Computed values

Compound, System, Theory, Remark, Reaction energy of the ligand's uptake [eV]
clean (1̄11)-oriented slab of monoclinic ZrO₂, "reaction Zr(SCH3)3* + CH3SH(g) → Zr(SCH3)4* + H* (on O) at a top Zr atom (originally bonded to 6 O), 1.33 nm² cell", HSE06-D3(BJ)//r²SCAN+rVV10, not checked against measurements; a state may be metastable, -0.79